Computed values

Formula; Space group; Case; Functional; Result
Ca₂AsPS₆; R3; -1% equibiaxial strain in (0001); vdW-DF3-opt2; "energy relative to the unstrained cell 1.346 meV/atom; mean in-plane stress, positive in tension -0.896 GPa"
Ag₂BiAsO₆; C2; [100] axis strained uniaxially by +2.4%; DFT (LDA); "energy relative to the unstrained cell 3.312 meV/atom; uniaxial stress, positive in tension 3.368 GPa"
rock-salt GaN; Fm-3m; +1.5% biaxial strain in the (110) plane; DFT-PBEsol; "energy relative to the unstrained cell 6.729 meV/atom; mean in-plane stress, positive in tension 7.642 GPa"
ZnHgTi2O6; R3; -1.2% uniaxial strain along [0001]; PET-OMAD-S (machine-learned potential); "energy relative to the unstrained cell 0.718 meV/atom; uniaxial stress, positive in tension -1.705 GPa"